Simulation summary

Compound, Case, Theory, Wiberg bond order between the central Ga and the leaving N, Partial charge on the central Ga from IAO population analysis [e], IAO-derived partial atomic charge on the N being displaced [e], Wiberg bond order of the Ga–F bond being formed
"first TS of the aqueous GaCl2(H2O)-NHGa(OH)2(H2O) + HF reaction (Ga-N bond breaking, cluster model of GaN)", "3 further explicit waters, etchant at 1 mol/L, a path on which the metal first binds the new group; at this point: Ga-F forms", ωB97M-V/SMD//B3LYP-D4, 0.52, 1.02, -0.94, 0.16